Computed values

Formula	System	Functional	Result
substitutional Ag at the Ti site 5.1 Å below the Si/Ti-terminated TiSi(210) surface	axes labelled so that b < c < a	rev-vdW-DF2	Ag height above the topmost atoms of the clean surface -5.14 Å; shift of Ag from its lattice site 0.10 Å; shortest Ag–Si distance 2.53 Å; net Bader charge of Ag -0.26 e; Δr_max (host atoms) 0.11 Å
Ag in place of one Ti atom 0.2 Å below the TiN(100) surface	Ag relaxes off the site	rev-vdW-DF2	Ag height above the topmost atoms of the clean surface 0.80 Å; shift of Ag from its lattice site 0.97 Å; shortest Ag–N distance 2.37 Å; net Bader charge of Ag 0.48 e; Δr_max (host atoms) 0.11 Å
substitutional Ag at the Ti site 0.2 Å below the Si/Ti-terminated Ti5Si3(0001) surface	-	rev-vdW-DF2	Ag height above the topmost atoms of the clean surface -0.23 Å; shift of Ag from its lattice site 0.16 Å; shortest Ag–Si distance 2.60 Å; shortest Ag–Ti distance 3.01 Å; net Bader charge of Ag -0.53 e; Δr_max (host atoms) 0.12 Å